| Formula | Space group | System | Functional | E(ε) − E(0) [meV atom⁻¹] | Shear stress [GPa] |
|---|---|---|---|---|---|
| La2YNi9 | R-3m | strained +1.12% in shear between [0001] and [1-100] | PET-OMat-S (machine-learned potential) | 0.256 | 0.493 |